DFT results

1. cubic Zn$_{16}$Al$_{13}$ (I-43m, cubic): DFT (r2SCAN) atomic volume 15.8 Å³ per atom